Formula	Space group	Theory	Bulk modulus K [GPa]
Zr2Ti2CoPt	No. 12	PET-OMat-S (machine-learned potential)	142
Ga4PN3	No. 215	MACE-MPA-0 (machine-learned potential)	94